Computed values

We ran r²SCAN on SrAl₄O₇ (strontium dialuminate) (space group Pmn2₁) (temp. 300 K) and found that its frequency ω at which the normalized cumulative κL of 100 nm grains reaches 50% is 310 cm-1 and its frequency ω at which the normalized cumulative κL of 100 nm grains reaches 90% is 575 cm-1.